DD-r²SCAN run on c-In2O3, pair made of Ga substituting for In and Mo substituting for In, lowest-energy configuration for each charge state (remark: not checked against measurements) finished: relaxation volume (charge state +3, electron reservoir at the VBM) = -6.1 Å^3, relaxation volume in charge state +3 with the Fermi level at the conduction band minimum = 11.0 Å^3, min. slope of formation energy vs. (001) biaxial tensile strain across orientational variants of the defect, q = +3, E_F = VBM = 64 meV/%, maximum dE_f/dε over defect orientations for biaxial tensile strain in the (001) plane, q = +3, E_F at the VBM = 79 meV/%, dE_f/dε for uniaxial stress ∥ [110] (ε > 0 in tension, q = +3, E_F = E_VBM, min. over orientations) = -13 meV/%, max ∂E_form/∂ε for [110] uniaxial stress, tension positive, maximum taken over orientations, charge state q = +3, ε_F = VBM = 68 meV/%
HSE run on wurtzite AlN in P63mc, No. 186, pair made of Hf substituting for Al and Zr substituting for Al, charge 0, spin 1, about Cs symmetry, nucleus: N with 3 Al at 1.89 to 1.90 Å, 1 Hf at 2.10 Å and 1 Zr at 2.79 Å, 2.79 Å from the atom with the most spin (remark: the ground state is unsure) finished: ¹⁴N Fermi contact hyperfine constant = 0.51 MHz, ¹⁴N anisotropic hyperfine constant b (A∥ = a + 2b) = -0.69 MHz, e²Qq/h (¹⁴N) = -1.08 MHz, asymmetry parameter η = 0.65, ∫(ρ↑ − ρ↓) dV over the atom's Voronoi cell = 0.085 electrons, PAW-sphere p spin population of the atom = 0.014 electrons